Calculated properties

We ran RPA@r²SCAN on SiS₂ [I4/mcm] and found that its formation energy from the elements is 0.2 eV atom⁻¹. When SiS2 (Ibam) is measured, the formation enthalpy is -250.6 kJ/mol (298 K).
We ran HSE06 on HfZrRuZn [I4/mmm] and found that its bulk elastic modulus is 152 GPa.
We ran LDA on Cu3Co [Pmmm] and found that its magnetic moment per atom is 0.3 μB per atom.
We ran PBEsol on ZrPd₂O₆ [P3̄1m] (uniaxial [11̄00] strain of +0.5%) (remark: doubtful) and found that its relative permittivity ε_r (electronic contribution, averaged over directions) is 10.16 and its direction-averaged n(0) is 3.188.
When PbZn₃Hg₂S₅Se [Cm] is calculated with HSE06, the theoretical E_gap is 1.5 eV.
When Mg₈Cu₂AlZn [P422] (uniaxial [001] strain of -0.5%) is calculated with SevenNet-l3i5 (machine-learned potential), the total energy per atom referenced to zero strain is 0.097 meV per atom and the applied uniaxial stress (σ > 0 for tension) is -0.324 GPa.
We ran OFR2 on HfSnPtS₆ [P3m1] and found that its directional harmonic mean hole mass ⟨1/m_h*⟩⁻¹ is 1.426 m₀.
We ran TM on Na2CdO2 [I4/mmm] and found that its V/N is 15 Å³/atom.
We ran r2SCAN on ordered K₀.₇₅Na₀.₂₅Cl [Cmmm] and found that its formation energy from the elements is -2.2 eV atom⁻¹.
We ran optPBE-vdW on BaLaIr₂Ge₆ [Amm2] and found that its DOS within ~0.2 eV of E_F is 0.357 states/eV per atom.
When SrCa₃Rh₄Sn₄ [I4mm] is calculated with PBEsol, the V/N is 23 Å³/atom.
When BaSrSi₈O₁₈ [P312] is calculated with PBEsol, the V/N is 12 Å³/atom.
We ran RS-DDH on K₆OSI₂ [Fm3̄m] and found that its theoretical smallest direct gap is 3.549 eV.
We ran MACE-MPA-0 (machine-learned potential) on Ta₂Nb₄C₃N₃ [P3m1] and found that its Voigt–Reuss–Hill shear modulus is 146.4 GPa, its polycrystalline Young's modulus (Hill) is 381.2 GPa, its elastic tensor component C11 is 558.9 GPa, its elastic tensor component C12 is 226.4 GPa, its elastic tensor component C13 is 218.6 GPa and its elastic tensor component C33 is 454.2 GPa.
We ran LDA on Ga4NP2As [I-42m] (+5.4% shear strain between [110] and [001]) and found that its total energy per atom referenced to zero strain is 12.84 meV per atom and its shear stress component is 4.299 GPa.
We ran rVV10 on InS [R3̄m] (sheared by +1.5% between the [112̄0] and [0001] axes) and found that its total energy per atom referenced to zero strain is 0.185 meV per atom and its shear stress component is 0.144 GPa.
We ran PBEsol on BaCuSnSb [Cmcm] and found that its DOS within ~0.2 eV of E_F is 0.384 states/eV per atom, its Voigt–Reuss–Hill shear modulus is 24.90 GPa, its polycrystalline Young's modulus (Hill) is 64.70 GPa, its ν_H is 0.299, its polycrystalline P-wave velocity is 3.542 km/s and its transverse wave speed c_T in a polycrystalline solid is 1.896 km/s.
We ran PBEsol on MnTe [Cmc21] (-2.4% biaxial strain in the (100) plane) and found that its magnetic moment per atom is 0.0 μB per atom.
We ran PBEsol on PdNi2InSb [P3m1] (at 7.5 GPa) and found that its DOS within ~0.2 eV of E_F is 0.496 states/eV per atom.
When AgPt₂Zn₂Ga₂ [R3̄m] is calculated with PET-MAD-S 1.6 (machine-learned potential) (remark: without LO-TO splitting), the highest phonon wavenumber at q = 0 (without LO–TO splitting) is 208 cm^-1.
We ran PBEsol on Cs₂Y₂CaMgSe₆ [Amm2] and found that its formation energy from the elements is -1.6 eV atom⁻¹.
When WCo₃Si₄ [R3] is calculated with r2SCAN, the formation energy from the elements is -0.2 eV atom⁻¹.
We ran HSE06 on Cu2CdSiSe2Te2 [Fmm2] and found that its theoretical E_gap is 1.2 eV.
When anatase TiO₂ (-1% biaxial strain parallel to (100)) is calculated with rigid-ion Morse (force field), the total energy per atom referenced to zero strain is 2.235 meV per atom and the average in-plane normal stress (+ tensile, − compressive) is -3.217 GPa.